Calculated properties

| Crystal | Space group | Functional | Atomic volume [Å³ per atom] |
|---|---|---|---|
| ScNiF7 | P21 | r2SCAN+U | 11.5 |